Simulation summary

- SeO₂ (Pmc2₁), (100) in-plane biaxial strain of -0.75%: PBE0 threshold energy for strong absorption (10 per micrometer) 6.310 eV, optical reflectivity at a wavelength of 589 nm 10.72 %, refractive index at 589 nm 1.974, extinction coefficient at 589 nm 0.000, refractive index at 193 nm 3.159, extinction coefficient at 193 nm 0.337 [experiment: unstrained SeO2 (P42/mbc): refractive index 1.76 (at 589 nm)]
- TiS₂, two-dimensional crystal, strained +3% along both in-plane axes: PBEsol lowest ω_opt(Γ) (< 0 if imaginary) 120.0 cm-1